When ScInGaAlS6 (R3) is calculated with DFT (PBE), the enthalpy of formation is -0.96 eV/atom.

We ran DFT (PBEsol) on zinc at the platinum position (ZnPt) (next to 2 Al, 4 Cu and 6 Pt) in Pt5Cu3Al2 (C2/m) (6.67% Zn doping) and found that its mean density of states in a window of roughly ±0.4 eV centred on EF is 0.478 states/eV per atom.